Computed values

## Mo2WN3 [P-3m1], (0001) biaxial strain, ε = +2%
DFT-PBEsol results
unit-cell parameter a: 2.886 Å
lattice constant c: 16.86 Å
calculated density: 11.41 g/cc
nearest-neighbor distance averaged over all atoms: 2.173 Å
minimum first-shell coordination distance d_min of N: 2.168 Å
largest N–ligand distance in the first coordination shell: 2.196 Å